DFT results

compound  space group  theory  result
Y₂NiRuZn  Imm2  r2SCAN  L* 77; CIELAB a* (+ red, − green) 1; b* value -5; CIE 1976 a,b chroma 5
Ti₇GaN₂  Fm3̄m  r2SCAN  μ_0M_s 0.13 T; spin polarization at the Fermi level -51 %
C₂₀H₂₆MnN₄O₁₂S₂  P1̄  r²SCAN+rVV10  hole mass 3° off [011̄] 25 mₑ
MgRh3O6  P2/m  r2SCAN  elastic constant C46 6.2 GPa
K₂BiUO₆  P4/m  r2SCAN  m_e* 3.00 mₑ
BaCu₂F₈  C2  r2SCAN  average Bader volume of Ba 24.8 Å^3; average Bader volume of Cu 8.5 Å^3; average Bader volume of F 15.0 Å^3
Hf₂TaCo₂  Immm  r2SCAN  imaginary part of the dielectric constant due to interband transitions at 3 eV 15; imaginary part of the dielectric constant due to interband transitions at 5 eV 9.6
YNi₂Ga  Pmma  r2SCAN  imaginary part of the dielectric constant due to interband transitions at 3 eV 12; imaginary part of the dielectric constant due to interband transitions at 5 eV 7.5